Computed values

TASK on r2SCAN geometries run on Zn2SnO4 (P4122) with Mo on 3.12% of the Zn sites (7.7×10²⁰ cm⁻³), periodic array of neutral dopants, site beside 6 O, at the undoped r2SCAN lattice, no spin-orbit coupling (remark: not checked against measurements) finished: average energy of the spin-minority Mo d-derived level within the conduction band, referenced to the valence-band maximum = 5.38 eV, minimum energy of the minority-spin Mo d band within the conduction band, measured from the valence-band edge = 4.97 eV, upper edge of the minority-spin Mo d resonance in the conduction band relative to the VBM = 5.78 eV, occupied fraction of the Mo d-derived minority-spin level inside the conduction band = 0.0 %, Mo weight of the minority-spin Mo d level in the CB = 57 %
TASK on r2SCAN geometries run on Zn2SnO4 (P4122) with Mo on 6.25% of the Zn sites (1.5×10²¹ cm⁻³), periodic array of neutral dopants, site beside 6 O, at the undoped r2SCAN lattice, no spin-orbit coupling (remark: not checked against measurements) finished: average energy of the spin-minority Mo d-derived level within the conduction band, referenced to the valence-band maximum = 5.53 eV, minimum energy of the minority-spin Mo d band within the conduction band, measured from the valence-band edge = 4.95 eV, upper edge of the minority-spin Mo d resonance in the conduction band relative to the VBM = 5.98 eV, occupied fraction of the Mo d-derived minority-spin level inside the conduction band = 0.0 %, Mo weight of the minority-spin Mo d level in the CB = 62 %